DFT results

DFT (r2SCAN) predicts that Ir4Pt4Cu3Ni3 (P1) has a mean distance from Ni to its 12 nearest neighbours of 2.649 Å.

DFT (r2SCAN) gives Mo4Ru6CoNi (Cm) a mean distance from Ni to its 12 nearest neighbours of 2.643 Å and a mean distance from Co to its 12 nearest neighbours of 2.642 Å.